Simulation summary

- NbV$_{3}$Pd$_{12}$ in P4/mmm: r2SCAN formation energy -0.31 eV per atom